Within HSE06 on r2SCAN geometries, the 96 O atoms in low-density a-InGaZnO$_4$ (ρ = 4.75 g/cm³) (pristine, quenched model 1) (remark: such values missed their lab check; a learned potential made the glass) is found to have an average magnitude of the ¹⁷O quadrupole coupling constant C_Q over all O atoms of 4.43 MHz, a mean absolute ¹⁷O C_Q of the 71 OM3 sites (M = metal) of 4.95 MHz and a mean absolute ¹⁷O C_Q of the 25 OM4 sites (M = metal) of 2.97 MHz.